Ag₄IClBr₂ (I4̄)
functional: DFT (r2SCAN)
volume: 30.7 Å³/atom

ZrPt2 (Immm)
functional: r2SCAN+SOC
volume: 17.4 Å³/atom